Computed values

r2SCAN+rVV10 gives bis(ethylcyclopentadienyl)ruthenium adsorbed on a full inhibitor layer of dichlorodimethylsilane (bound by SiMe2Cl2 + H* → SiC2H6Cl* + HCl; 2.8 per nm²), less one molecule per cell, on a-SiO₂ with a surface OH coverage of 4.1 per nm² (1.45 nm² surface unit cell) (remark: one patch of a glass that a learned potential made; the slab has a lower form) a shortest distance from the molecule's H to an inhibitor's Cl of 2.83 Å, a height of the precursor's Ru above the undisturbed layer's top heavy atom of 1.8 Å and a net Bader charge of the adsorbed molecule of 0.00 e.